Calculated properties

At the hybrid DFT (HSE06) level, a Si dangling bond (backed by three N) with P in place of the Si near the interface of SiO2 on Si3N4 (model 2) (2.3 Å into the amorphous Si3N4 from interface 1) (remark: one site in one model; this method missed its lab check) shows a Fermi contact term of the P-31 hyperfine interaction on the highest-spin-density atom, charge state +1 of 2331.2 MHz.